Relaxed structures from a DFT study of the aqueous equilibrium [Co(C2H7NO)(H2O)4]³⁺ + C2H7NO ⇌ [Co(C2H7NO)2(H2O)2]³⁺ + 2 H2O; ligand, in any protonation state: ethanolamine

They can include metastable forms and fragments. Learned potentials proposed many of the starting structures.

A dissolved species (4 C, 1 Co, 22 H, 2 N and 6 O atoms, charge +3, singlet), relaxed in B3LYP-D4 in a continuum of water:
35
pbc="F F F"
Co 0.773 -0.004 -0.467
N 1.286 -0.756 1.272
C 0.375 -1.29 2.322
C -0.23 -2.637 1.991
O -1.118 -2.519 0.867
H 1.825 0.009 1.693
H 1.975 -1.483 1.045
H 0.976 -1.414 3.236
H -0.4 -0.545 2.548
H -0.792 -2.987 2.869
H 0.562 -3.37 1.763
N -1.045 0.356 0.135
C -2.038 1.055 -0.728
C -1.868 2.56 -0.75
O -0.58 2.905 -1.294
H -1.433 -0.565 0.379
H -0.97 0.868 1.023
H -1.997 0.622 -1.735
H -3.036 0.843 -0.315
H -2.663 2.992 -1.376
H -1.952 2.973 0.269
O 1.282 1.746 0.182
O 0.433 0.682 -2.276
O 2.602 -0.359 -1.129
O 0.302 -1.738 -1.127
H 0.717 2.426 -0.281
H 3.354 -0.014 -0.615
H -0.161 -1.671 -1.981
H 1.272 0.689 -2.77
H -0.554 3.843 -1.543
H -1.682 -3.306 0.8
H -0.318 -2.212 -0.487
H 2.207 1.988 -0.001
H 2.781 -1.306 -1.274
H 0.113 1.62 -2.247

A dissolved species (4 C, 1 Co, 20 H, 2 N and 5 O atoms, charge +3, singlet), relaxed in B3LYP-D4 in a continuum of water:
32
pbc="F F F"
Co -0.445 0.243 -0.068
N 0.309 -1.218 -1.125
C 1.485 -2.017 -0.685
C 1.145 -3.069 0.351
O 0.639 -2.439 1.544
H 0.529 -0.809 -2.038
H -0.479 -1.853 -1.308
H 2.264 -1.33 -0.328
H 1.882 -2.539 -1.569
H 2.058 -3.635 0.587
H 0.384 -3.765 -0.04
N 0.609 1.59 -0.973
C 0.017 2.939 -0.749
C -0.485 2.989 0.677
O -1.219 1.75 0.927
H 0.687 1.408 -1.979
H 1.558 1.54 -0.586
H -0.81 3.066 -1.459
H 0.771 3.717 -0.935
H 0.34 2.998 1.402
H -1.152 3.84 0.859
O -1.806 0.333 -1.448
O 0.926 0.129 1.283
O -1.571 -1.056 0.874
H 0.719 -3.033 2.307
H -2.169 1.868 0.743
H -2.264 1.188 -1.551
H -2.51 -0.321 -1.286
H 0.718 0.675 2.062
H 0.983 -0.812 1.617
H -2.114 -0.647 1.571
H -0.998 -1.728 1.321

A dissolved species (4 C, 1 Co, 18 H, 2 N and 4 O atoms, charge +3, singlet), relaxed in B3LYP-D4 in a continuum of water:
29
pbc="F F F"
Co 0.512 0.082 -0.048
N 0.76 -1.349 1.22
C -0.301 -2.374 1.027
C -0.558 -2.487 -0.457
O -0.731 -1.105 -0.903
H 1.688 -1.746 1.031
H 0.772 -1.015 2.19
H 0.019 -3.339 1.446
H -1.202 -2.037 1.556
H 0.294 -2.927 -0.994
H -1.479 -3.04 -0.681
N -0.935 0.877 0.945
C -1.218 2.232 0.398
C -1.1 2.155 -1.105
O 0.186 1.511 -1.338
H -0.724 0.932 1.947
H -1.757 0.27 0.845
H -2.223 2.559 0.701
H -0.474 2.925 0.812
H -1.893 1.537 -1.551
H -1.087 3.15 -1.569
O 1.97 -0.657 -1.143
O 1.833 1.183 0.822
H 1.774 1.28 1.79
H 2.744 -0.068 -1.188
H -0.752 -1.04 -1.876
H 0.298 1.262 -2.273
H 1.725 -0.856 -2.064
H 1.857 2.088 0.461

A dissolved species (4 C, 1 Co, 20 H, 2 N and 5 O atoms, charge +3, singlet), relaxed in B3LYP-D4 in a continuum of water:
32
pbc="F F F"
Co -0.566 -0.431 0.151
N 2.135 0.88 -2.169
C 2.938 0.05 -1.226
C 2.456 0.169 0.208
O 1.323 -0.683 0.505
H 1.106 0.876 -1.879
H 2.227 0.549 -3.137
H 3.984 0.38 -1.286
H 2.885 -0.995 -1.559
H 2.155 1.192 0.466
H 3.262 -0.144 0.885
N -0.744 0.784 1.628
C -2.057 1.471 1.537
C -3.072 0.451 1.075
O -2.458 -0.179 -0.09
H 0.025 1.461 1.615
H -0.669 0.251 2.502
H -1.963 2.284 0.806
H -2.34 1.894 2.511
H -4.017 0.914 0.764
H -3.257 -0.319 1.836
O -0.542 -1.671 -1.383
O -0.946 -1.952 1.367
O -0.222 0.982 -0.979
H 2.441 1.86 -2.152
H 1.578 -1.618 0.406
H -2.932 -0.992 -0.345
H 0.027 -2.453 -1.274
H -0.216 -1.213 -2.178
H -1.294 -2.747 0.925
H -0.201 -2.256 1.915
H -1.044 1.202 -1.444

A dissolved species (4 C, 1 Co, 22 H, 2 N and 6 O atoms, charge +3, singlet), relaxed in B3LYP-D4 in a continuum of water:
35
pbc="F F F"
Co 0.273 0.078 -0.285
N 0.076 -0.673 1.508
C 1.095 -1.589 2.09
C 2.31 -0.868 2.638
O 2.997 -0.174 1.579
H -0.813 -1.181 1.452
H -0.081 0.096 2.171
H 0.621 -2.121 2.929
H 1.369 -2.337 1.335
H 2.981 -1.613 3.089
H 2.011 -0.143 3.412
N -1.311 1.187 0.007
C -2.677 0.74 -0.384
C -2.962 0.869 -1.867
O -2.082 0.018 -2.626
H -1.328 1.425 1.003
H -1.098 2.076 -0.464
H -2.824 -0.289 -0.03
H -3.399 1.381 0.144
H -4.006 0.573 -2.044
H -2.827 1.912 -2.196
O 1.298 1.528 0.473
O 0.428 0.755 -2.125
O 1.889 -0.964 -0.68
O -0.735 -1.436 -0.929
H 1.641 2.177 -0.165
H 2.6 -0.797 -0.01
H -1.318 -1.184 -1.695
H 0.647 1.697 -2.227
H -2.442 -0.144 -3.513
H 3.894 0.069 1.859
H -0.129 -2.131 -1.244
H 2.091 1.135 0.935
H 2.244 -0.686 -1.543
H -0.433 0.612 -2.598

A dissolved species (4 C, 1 Co, 20 H, 2 N and 5 O atoms, charge +3, singlet), relaxed in B3LYP-D4 in a continuum of water:
32
pbc="F F F"
Co 0.083 0.853 -0.398
N -1.829 0.788 -0.691
C -2.509 0.785 0.633
C -1.737 -0.15 1.536
O -0.339 0.21 1.352
H -2.107 -0.038 -1.234
H -2.116 1.606 -1.24
H -3.552 0.457 0.522
H -2.496 1.81 1.022
H -1.877 -1.202 1.25
H -1.995 -0.011 2.594
N 0.405 -0.884 -1.235
C 0.435 -2.176 -0.495
C 1.667 -2.368 0.364
O 1.722 -1.358 1.39
H -0.285 -0.973 -1.988
H 1.303 -0.76 -1.721
H -0.485 -2.269 0.094
H 0.429 -2.982 -1.245
H 2.581 -2.308 -0.249
H 1.612 -3.364 0.826
O -0.173 2.671 0.323
O 2.002 0.924 0.004
O 0.442 1.712 -2.095
H 0.304 -0.494 1.65
H 2.301 -1.639 2.116
H 0.104 2.761 1.252
H 0.313 3.349 -0.177
H 2.224 0.191 0.632
H 2.265 1.753 0.442
H 1.38 1.675 -2.359
H -0.07 1.431 -2.875

A dissolved species (4 C, 1 Co, 18 H, 2 N and 4 O atoms, charge +3, singlet), relaxed in B3LYP-D4 in a continuum of water:
29
pbc="F F F"
Co 0.159 0.328 -0.353
N -1.381 0.272 0.807
C -2.598 0.007 -0.007
C -2.235 -1.015 -1.057
O -1.026 -0.487 -1.676
H -1.24 -0.475 1.497
H -1.482 1.151 1.328
H -2.906 0.951 -0.474
H -3.411 -0.357 0.637
H -3.013 -1.112 -1.825
H -2.009 -1.997 -0.617
N 1.301 1.069 1.01
C 1.682 0.003 1.974
C 1.904 -1.265 1.184
O 0.722 -1.377 0.329
H 2.13 1.439 0.531
H 0.86 1.861 1.493
H 2.593 0.289 2.52
H 0.861 -0.12 2.693
H 1.952 -2.155 1.824
H 2.795 -1.204 0.544
O 1.657 0.372 -1.627
O -0.384 2.087 -0.932
H -0.994 2.052 -1.693
H 1.406 0.721 -2.502
H 2.078 -0.491 -1.794
H 0.349 2.668 -1.209
H 0.834 -2.07 -0.349
H -0.604 -1.146 -2.257

A dissolved species (4 C, 1 Co, 22 H, 2 N and 6 O atoms, charge +3, singlet), relaxed in B3LYP-D4 in a continuum of water:
35
pbc="F F F"
Co 0.268 0.092 -0.297
N 0.074 -0.66 1.499
C 1.084 -1.579 2.092
C 2.311 -0.866 2.62
O 3.005 -0.203 1.546
H -0.819 -1.162 1.445
H -0.079 0.113 2.159
H 0.606 -2.088 2.944
H 1.343 -2.345 1.35
H 2.973 -1.612 3.084
H 2.027 -0.12 3.381
N -1.287 1.233 0.038
C -2.672 0.81 -0.308
C -3.006 0.966 -1.777
O -2.144 0.135 -2.578
H -1.268 1.473 1.034
H -1.07 2.117 -0.441
H -2.82 -0.222 0.036
H -3.367 1.451 0.257
H -4.054 0.668 -1.928
H -2.886 2.016 -2.091
O 1.339 1.524 0.421
O 0.348 0.941 -2.07
O 1.847 -1.018 -0.668
O -0.79 -1.385 -0.944
H 2.125 1.129 0.89
H 2.57 -0.838 -0.013
H -1.375 -1.101 -1.699
H 1.093 0.705 -2.648
H -2.519 0.007 -3.464
H 3.913 0.014 1.811
H -0.216 -2.098 -1.274
H 1.688 2.1 -0.282
H 2.239 -0.926 -1.553
H -0.481 0.73 -2.572

A dissolved species (4 C, 1 Co, 20 H, 2 N and 5 O atoms, charge +3, quintet), relaxed in B3LYP-D4 in a continuum of water:
32
pbc="F F F"
Co 0.546 -0.775 0.037
N 0.268 3.013 0.179
C 0.976 2.763 1.469
C 0.548 1.449 2.105
O 0.939 0.348 1.336
H 0.461 2.263 -0.517
H 0.566 3.906 -0.236
H 2.053 2.765 1.259
H 0.738 3.591 2.149
H -0.547 1.426 2.252
H 1.027 1.379 3.096
N -1.539 -0.37 0.094
C -2.298 -1.437 -0.59
C -1.565 -1.801 -1.863
O -0.198 -2.051 -1.466
H -1.841 -0.273 1.067
H -1.7 0.537 -0.356
H -2.343 -2.305 0.081
H -3.327 -1.121 -0.822
H -1.985 -2.704 -2.327
H -1.583 -0.971 -2.589
O 0.37 -2.469 1.305
O 0.811 0.691 -1.51
O 2.403 -1.561 -0.509
H -0.752 3.062 0.309
H 0.379 -2.172 -2.238
H -0.066 -2.267 2.15
H -0.154 -3.186 0.909
H 1.706 0.719 -1.89
H 0.208 0.601 -2.269
H 3.083 -0.921 -0.777
H 2.818 -2.13 0.161

A dissolved species (4 C, 1 Co, 22 H, 2 N and 6 O atoms, charge +3, quintet), relaxed in B3LYP-D4 in a continuum of water:
35
pbc="F F F"
Co -0.769 0.236 1.165
N 1.479 -2.312 -0.932
C 2.509 -1.813 0.025
C 2.127 -0.449 0.581
O 0.847 -0.468 1.141
H 0.648 -2.656 -0.433
H 1.135 -1.57 -1.583
H 3.462 -1.728 -0.513
H 2.609 -2.562 0.821
H 2.863 -0.174 1.357
H 2.173 0.313 -0.215
N -0.32 1.872 -0.122
C -0.636 1.911 -1.57
C 0.277 1.052 -2.429
O -0.016 -0.358 -2.346
H -0.819 2.641 0.333
H 0.674 2.084 0.01
H -0.531 2.949 -1.926
H -1.687 1.618 -1.711
H 0.173 1.371 -3.475
H 1.327 1.196 -2.131
O -2.745 1.023 1.238
O -1.641 -0.941 -0.32
O -0.493 1.569 2.792
O -1.551 -1.115 2.629
H 1.84 -3.094 -1.492
H -0.358 -0.667 -3.199
H -3.223 0.985 0.393
H -2.843 1.933 1.565
H -1.117 -0.836 -1.159
H -1.623 -1.886 -0.097
H -0.532 1.113 3.649
H 0.348 2.056 2.795
H -2.492 -1.324 2.509
H -1.094 -1.972 2.65

A dissolved species (4 C, 1 Co, 20 H, 2 N and 5 O atoms, charge +3, quintet), relaxed in B3LYP-D4 in a continuum of water:
32
pbc="F F F"
Co 0.243 0.285 -0.273
N -3.207 -0.886 0.737
C -3.071 0.294 1.642
C -1.633 0.504 2.091
O -0.806 0.859 1.021
H -4.183 -1.011 0.44
H -2.627 -0.786 -0.12
H -3.706 0.118 2.52
H -3.444 1.17 1.097
H -1.241 -0.408 2.578
H -1.625 1.32 2.834
N 2.131 0.855 0.466
C 3.165 0.71 -0.582
C 2.925 -0.591 -1.318
O 1.531 -0.574 -1.706
H 2.339 0.251 1.267
H 2.104 1.815 0.819
H 3.069 1.559 -1.273
H 4.179 0.72 -0.154
H 3.106 -1.461 -0.668
H 3.553 -0.665 -2.217
O -1.31 -0.538 -1.487
O 0.324 -1.647 0.65
O 0.123 1.994 -1.484
H -2.917 -1.757 1.204
H 1.266 -1.421 -2.1
H -1.624 0.031 -2.211
H -1.118 -1.401 -1.893
H 0.524 -1.611 1.6
H 0.989 -2.246 0.272
H 0.179 1.814 -2.438
H 0.764 2.704 -1.314

A dissolved species (4 C, 1 Co, 20 H, 2 N and 5 O atoms, charge +3, quintet), relaxed in B3LYP-D4 in a continuum of water:
32
pbc="F F F"
Co 0.124 -0.8 -0.532
N -2.135 2.067 0.157
C -1.24 2.726 -0.84
C 0.179 2.178 -0.789
O 0.247 0.839 -1.197
H -1.769 2.158 1.115
H -3.071 2.493 0.146
H -1.218 3.8 -0.612
H -1.688 2.577 -1.831
H 0.797 2.787 -1.469
H 0.589 2.271 0.232
N 2.162 -1.058 -0.078
C 2.465 -0.222 1.106
C 1.364 -0.391 2.133
O 0.114 -0.13 1.45
H 2.757 -0.796 -0.868
H 2.343 -2.047 0.118
H 2.516 0.825 0.776
H 3.433 -0.493 1.555
H 1.483 0.326 2.958
H 1.345 -1.415 2.536
O 0.188 -1.841 -2.317
O -0.183 -2.714 0.367
O -2.038 -0.741 -0.604
H -2.415 -0.84 -1.496
H 0.939 -2.443 -2.454
H -0.593 -2.71 1.248
H -2.248 1.053 -0.045
H -0.645 -0.374 2.005
H -2.482 -1.408 -0.055
H -0.712 -3.327 -0.17
H -0.609 -2.35 -2.546

A dissolved species with 12 outer waters (4 C, 1 Co, 42 H, 2 N and 16 O atoms, charge +3, singlet), relaxed in B3LYP-D4 in a continuum of water:
65
pbc="F F F"
Co -1.124 0.285 0.128
N -1.417 -1.07 1.468
C -2.515 -1.966 1.036
C -2.389 -2.139 -0.46
O -2.256 -0.8 -0.991
H -0.546 -1.61 1.586
H -1.643 -0.619 2.37
H -2.45 -2.933 1.555
H -3.474 -1.494 1.291
H -1.493 -2.724 -0.722
H -3.278 -2.611 -0.9
N -2.665 1.289 0.725
C -2.614 2.647 0.131
C -2.131 2.504 -1.296
O -0.939 1.696 -1.217
H -2.672 1.327 1.755
H -3.514 0.799 0.427
H -3.604 3.124 0.17
H -1.907 3.248 0.717
H -2.879 1.995 -1.924
H -1.882 3.478 -1.739
O 0.478 -0.615 -0.47
O -0.046 1.317 1.337
H 0.653 0.764 1.804
H 1.244 0.006 -0.642
H -2.028 -0.837 -1.988
H -0.594 1.461 -2.131
H 0.467 -1.249 -1.224
H 0.442 2.049 0.878
O 0.309 0.954 4.779
H 0.599 1.862 4.955
H 0.923 0.619 4.088
O 3.906 -0.53 0.939
H 4.864 -0.587 1.073
H 3.626 -1.401 0.566
O 2.571 0.962 -0.885
H 2.305 1.845 -0.547
H 3.184 0.563 -0.221
O 2.793 -2.843 -0.113
H 2.323 -2.712 -0.972
H 3.341 -3.634 -0.23
O 2.373 0.057 -3.408
H 2.615 0.452 -2.532
H 3.118 0.219 -4.005
O 1.324 -2.27 -2.403
H 1.748 -1.555 -2.936
H 0.969 -2.914 -3.033
O 1.729 -0.142 2.642
H 1.448 -1.083 2.527
H 2.598 -0.112 2.185
O -1.776 -0.951 -3.505
H -1.144 -0.211 -3.689
H -1.28 -1.763 -3.692
O -0.071 1.139 -3.632
H -0.138 1.856 -4.281
H 0.866 0.809 -3.66
O 1.424 3.266 0.163
H 1.897 3.866 0.761
H 0.955 3.841 -0.464
O 0.995 -2.692 1.969
H 1.078 -3.438 2.582
H 1.636 -2.861 1.237
O -2.195 0.731 3.639
H -2.811 0.474 4.34
H -1.324 0.862 4.088

A dissolved species with 12 outer waters (4 C, 1 Co, 44 H, 2 N and 17 O atoms, charge +3, singlet), relaxed in B3LYP-D4 in a continuum of water:
68
pbc="F F F"
Co -0.408 -0.407 -0.136
N -2.312 -0.502 -0.482
C -3.039 -0.358 0.803
C -2.297 -1.151 1.854
O -0.897 -0.795 1.701
H -2.562 -1.382 -0.949
H -2.588 0.256 -1.125
H -4.073 -0.719 0.699
H -3.06 0.706 1.064
H -2.409 -2.233 1.699
H -2.617 -0.889 2.871
N -0.103 -2.28 -0.655
C -0.062 -3.437 0.272
C 1.123 -3.441 1.219
O 1.076 -2.312 2.102
H -0.812 -2.485 -1.381
H 0.785 -2.23 -1.162
H -1.007 -3.48 0.828
H -0.002 -4.351 -0.339
H 2.068 -3.417 0.649
H 1.094 -4.372 1.804
O -0.712 1.477 0.268
O 1.504 -0.321 0.322
O 0.099 -0.014 -1.934
H -0.253 -1.495 2.058
H 1.506 -2.51 2.98
H -0.167 1.926 0.974
H -0.749 2.103 -0.5
H 1.675 -0.845 1.137
H 1.913 0.593 0.424
H 0.636 0.83 -2.032
H -0.591 -0.046 -2.656
O 1.632 2.121 -2.194
H 2.031 2.203 -1.299
H 2.339 1.722 -2.764
O 2.191 -2.834 4.457
H 2.965 -2.275 4.635
H 1.586 -2.659 5.196
O -2.264 -2.612 -2.582
H -2.152 -1.861 -3.208
H -2.458 -3.392 -3.122
O 0.665 2.792 2.138
H 0.519 2.199 2.914
H 0.279 3.674 2.356
O -0.391 5.251 2.736
H 0.093 5.984 2.324
H -1.306 5.364 2.435
O -0.831 3.211 -1.812
H -0.83 4.152 -1.58
H 0.066 3.009 -2.161
O 3.39 -1.254 -1.613
H 2.71 -0.968 -0.968
H 3.077 -2.111 -1.94
O -1.773 -0.193 -3.807
H -2.363 0.53 -3.471
H -1.535 0.04 -4.717
O 3.56 0.732 -3.514
H 3.512 -0.04 -2.898
H 3.286 0.387 -4.377
O 0.023 0.842 3.922
H 0.75 0.308 4.278
H -0.333 0.312 3.183
O -3.043 1.681 -2.381
H -2.334 2.35 -2.238
H -3.855 2.175 -2.567
O 2.558 2.079 0.426
H 1.996 2.498 1.128
H 3.482 2.163 0.707

A dissolved species with 12 outer waters (4 C, 1 Co, 46 H, 2 N and 18 O atoms, charge +3, singlet), relaxed in B3LYP-D4 in a continuum of water:
71
pbc="F F F"
Co -0.404 -0.849 0.187
N -0.684 -1.647 1.954
C 0.37 -2.404 2.677
C 1.44 -1.524 3.296
O 2.193 -0.845 2.284
H -1.462 -2.289 1.777
H -1.063 -0.922 2.583
H -0.119 -2.952 3.497
H 0.807 -3.146 1.997
H 2.11 -2.165 3.889
H 0.978 -0.784 3.972
N -2.069 0.157 0.422
C -3.388 -0.345 -0.038
C -3.627 -0.153 -1.523
O -2.644 -0.861 -2.288
H -2.14 0.323 1.435
H -1.908 1.095 0.021
H -3.488 -1.4 0.25
H -4.168 0.218 0.498
H -4.633 -0.529 -1.765
H -3.586 0.92 -1.777
O 0.508 0.67 0.978
O -0.205 -0.114 -1.624
O 1.31 -1.776 -0.046
O -1.297 -2.372 -0.569
H 0.886 1.257 0.25
H 1.918 -1.533 0.693
H -1.839 -2.081 -1.345
H 0.148 0.815 -1.626
H -2.956 -0.991 -3.223
H 3.063 -0.528 2.65
H -0.679 -3.109 -0.887
H 1.27 0.31 1.514
H 1.765 -1.508 -0.893
H -1.074 -0.171 -2.098
O 2.374 -1.076 -2.4
H 2.944 -0.277 -2.304
H 1.505 -0.73 -2.67
O 1.196 2.057 -1.115
H 0.961 3.017 -1.09
H 2.115 1.954 -1.45
O 2.42 -3.823 -2.765
H 2.544 -2.852 -2.679
H 3.21 -4.216 -2.362
O 0.247 4.562 -0.812
H 0.471 4.872 0.104
H 0.372 5.32 -1.403
O 0.643 5.085 1.82
H 1.551 4.971 2.142
H 0.161 4.272 2.109
O 4.529 -0.046 3.31
H 4.613 0.917 3.391
H 5.294 -0.315 2.775
O 0.163 -4.388 -1.338
H -0.356 -4.996 -1.886
H 0.985 -4.195 -1.861
O 3.706 1.327 -2.028
H 4.077 1.742 -2.823
H 4.427 1.341 -1.377
O -3.538 -1.225 -4.787
H -3.095 -0.663 -5.443
H -3.4 -2.131 -5.107
O -2.056 0.552 3.429
H -1.759 1.462 3.204
H -2.965 0.64 3.75
O -0.857 2.793 2.289
H -0.26 2.085 1.972
H -1.417 2.957 1.494
O -1.999 3.063 -0.234
H -1.3 3.672 -0.569
H -2.843 3.505 -0.408
